Calculated properties

Compound  Case  Functional  Remark  Result
reaction Al(C2H5)(Cp)* → Al(Cp)* + C2H5* on Al/Cu-terminated η2-CuAl(001) (axes b < c < a)  -  r2SCAN+rVV10//rev-vdW-DF2  this method puts whole depositions too far uphill  reaction energy with each species adsorbed separately -0.02 eV
the reaction CH3CH2I* → CH3CHI* + H* on Ir(111) precovered with 4.8 I per nm²  1.03 nm² cell  r2SCAN+rVV10//rev-vdW-DF2  not checked against measurements; an adsorbed state may be short-lived  reaction energy with each species adsorbed separately 0.11 eV
N2H4* → NH2NH* + H* on Ru(0001) with 1.3 2,3-dimethylbutadiene molecules per nm² preadsorbed  1.59 nm² cell, dmbd: 2,3-dimethylbutadiene  r2SCAN+rVV10//rev-vdW-DF2  not checked against measurements  reaction energy with each species adsorbed separately -0.77 eV
the reaction HCOOH* → HCOO* + H* on Mo(110) precovered with 2.3 acac per nm²  1.75 nm² cell, acac: acetylacetonate  rev-vdW-DF2  not checked against measurements; the layer has a lower arrangement that the search missed  reaction energy with each species adsorbed separately -1.13 eV
AlN(10-10), with one NH2 on each top Al and one H on each top N  reaction N-AlMeCl* + NH2 → N-AlMe(NH2)* + Cl (ligand's substitution by a radical; following N-H* + AlMe2Cl → N-AlMeCl* + CH4; the grafted Al is bonded to one N and one NH2 of the surface), 0.93 nm² cell  r2SCAN+rVV10  not checked against measurements  overall reaction energy ΔE (isolated reactants → isolated products) 0.84 eV; energy of the adsorbed products relative to the separated reactants, prior to desorption -0.63 eV; gaseous product desorption energy 1.46 eV
dissociation of adsorbed Cp into adsorbed cyclo[CCHCHCHCH] and an adsorbed H atom on the Al-terminated Ni2Al3(10-11) surface  -  RPBE//rev-vdW-DF2  not checked against measurements  reaction energy with each species adsorbed separately -0.03 eV
dissociation of Si(CH3)2(OC(CH3)(CHC(CH3)(O)))* into acac* and Si(CH3)2* on the Pt(111) surface  acac: acetylacetonate  optB88-vdW//rev-vdW-DF2  not checked against measurements  reaction energy with each species adsorbed separately 0.66 eV
glassy ZnSnO3  reaction Zn-O + NH3 → Zn-NH2 + H-O of one molecule with one Zn-O bond, at one 2.01 Å bond picked for a low transition state, with the attacked Zn bonded to 4 O, and the leaving O to 2 Sn and 1 Zn at angles of 98° and 132° to the bond  PBE0-D3(BJ) on r2SCAN+rVV10 geometries  the same calculation in r2SCAN+rVV10 missed its lab check on reaction energies; a learned potential made the glass; other bonds change too; the search is unsure in glasses with a metal; the energy may include a settling of the glass  product-state energy with the free molecule plus empty glass as the zero of energy (negative = more stable) 0.48 eV
decomposition of adsorbed SiIN(C(CH3)(NCH3))(CH3) to adsorbed SiN(C(CH3)(NCH3))(CH3) and adsorbed I over the Co/Si-terminated (110) surface of CoSi2  -  rev-vdW-DF2  not checked against measurements  reaction energy with each species adsorbed separately -0.69 eV
decomposition of chemisorbed or physisorbed SiIN(CH3)2 to surface-bound SiN(CH3)2 and I on Si/Ti-terminated Ti5Si3(0001)  -  RPBE//rev-vdW-DF2  not checked against measurements; the program warned about an electronic state  reaction energy with each species adsorbed separately -0.83 eV
N2H4* → 2 NH2* reaction on the (211) facet of Rh carrying 1.7 EtCp ligands per nm²  1.78 nm² cell  optB88-vdW//rev-vdW-DF2  not checked against measurements  reaction energy with each species adsorbed separately -2.26 eV
hydroxylated monoclinic HfO2(-111), with 2.3 terminal OH and 2.3 bridging OH per nm²  reaction O-H* + VCl4 → O-VCl3* + HCl (first ligand exchange), 1.31 nm² cell  rev-vdW-DF2//r2SCAN+rVV10  not checked against measurements; other bonds change too  reaction energy ΔE, separated reactants → separated products -0.51 eV; ΔE_rxn from the separated reactants to the adsorbed products, prior to desorption -0.99 eV; product desorption energy 0.48 eV
amorphous La2Si2O7  reaction Si-O + H2 → Si-H + H-O of one molecule with one Si-O bond, at one 1.64 Å bond picked for a low product, with the attacked Si bonded to 4 O, and the leaving O to 1 Si and 2 La at angles of 96° and 108° to the bond  rev-vdW-DF2 on r2SCAN+rVV10 geometries  the same calculation in r2SCAN+rVV10 missed its lab check on reaction energies; a learned potential made the glass; other bonds change too; the search is unsure in glasses with a metal  product-state energy with the free molecule plus empty glass as the zero of energy (negative = more stable) 0.38 eV
elementary step SiH3CH3* → SiH2CH3* + H* on the Ni/Si-terminated NiSi(111) surface precovered by 1.9 Me-amd nm⁻²  1.54 nm² cell, Me-amd: N,N'-dimethylacetamidinate  rev-vdW-DF2  not checked against measurements; the layer rearranges into a higher form than its reference, and a lower one may exist; the search may have missed a lower arrangement of the layer  reaction energy with each species adsorbed separately -0.97 eV
reaction SiH3CH3* → CH3* + SiH3* on Si-terminated Mo3Si(110) precovered with 7.4 CH3 per nm²  1.35 nm² cell  r2SCAN+rVV10//rev-vdW-DF2  not checked against measurements; the layer rearranges into a higher form than its reference, and a lower one may exist; the layer rearranges into a lower form than its reference; the layer has a lower arrangement that the search missed  reaction energy with each species adsorbed separately 0.61 eV
otherwise uncovered Si0.5Ge0.5(001)-2×1, commensurate with the silicon lattice at −2.0% strain  reaction Al(CH3)2* → AlCH3* + CH3* (decomposition of an adsorbed fragment; the group's CH3 moves to a surface Si atom that is three or more bonds from its site, and its Al atom bonds to a surface Si atom that is two bonds from its site) at the two atoms of one dimer (Si-Al(CH3)2 and Si-CH3), 2.36 nm² cell  HSE06-D3(BJ)//r2SCAN+rVV10  not checked against measurements; a state with two lone dangling bonds may have a lower, spin-polarized form; one random arrangement of the alloy; the initial surface has a lower form; the surface rearranged as it relaxed  reaction energy (ΔE_rxn) -0.99 eV
(110)-oriented germanium in which every top surface atom carries one H atom  etch step (*Ge)(*GeH)2Ge• + SF4(g) → (*Ge)(*GeH)2GeF + SF3(g) (the dangling bond taking F from SF4), 1.36 nm² cell  HSE06-D3(BJ)//r2SCAN+rVV10 with a ωB97M-V cluster correction  not checked against measurements; its electronic state is in doubt  ΔE (separated reactants → adsorbed products) -1.01 eV
splitting of surface-bound Ta(CH3)2(NH)Cl into surface-bound Ta(CH3)2Cl and NH on the nitrogen-terminated (10-11) face of the epsilon phase of TaN  -  RPBE//rev-vdW-DF2  this method puts whole depositions too far uphill  reaction energy with each species adsorbed separately 0.35 eV
SiBr2CH3* → SiBrCH3* + Br* on the Si-terminated Mo5Si3(110) surface  -  RPBE//rev-vdW-DF2  not checked against measurements  reaction energy with each species adsorbed separately -0.92 eV
α-Al2O3(0001), hydroxylated, 15.3 bridging OH groups/nm²  reaction O-H* + VOCl3 → O-VOCl2* + HCl (first ligand exchange), 1.37 nm² cell  rev-vdW-DF2//r2SCAN+rVV10  not checked against measurements  reaction energy ΔE, separated reactants → separated products -0.30 eV; E_rxn at the most stable site found (separated products vs. separated reactants) -0.84 eV; ΔE_rxn from the separated reactants to the adsorbed products, prior to desorption -0.87 eV; product desorption energy 0.57 eV
reaction Hf(CH3O)(MeCp)2(CH3)* + H* → Hf(CH3O)(MeCp)2* + CH4* on Hf/N-terminated HfN(100)  -  optB88-vdW//rev-vdW-DF2  this method puts whole depositions too far uphill  reaction energy with each species adsorbed separately 0.16 eV
the reaction AlH3(N(CH3)3)* → AlH2(N(CH3)3)* + H* on Al-terminated NiAl(100)  -  optB88-vdW//rev-vdW-DF2  this method puts whole depositions too far uphill  reaction energy with each species adsorbed separately 0.06 eV
Si2H6* → 2 SiH3* on F-precovered, Si-terminated NbSi2(10-12) (16.3 F nm⁻²)  1.53 nm² cell  optB88-vdW//rev-vdW-DF2  not checked against measurements; the surface itself rearranges; it may split as it lands; the layer rearranges into a higher form than its reference, and a lower one may exist; the layer has a lower arrangement that the search missed; may include a further rebuilding of the surface  reaction energy with each species adsorbed separately 1.08 eV
elementary step *SiH2I2 → *SiH2I + *I on Si-terminated C54-TiSi2(111) in the presence of 3.7 preadsorbed N(CH3)2 per nm²  1.36 nm² cell  RPBE//rev-vdW-DF2  not checked against measurements; it may split as it lands  reaction energy with each species adsorbed separately 0.66 eV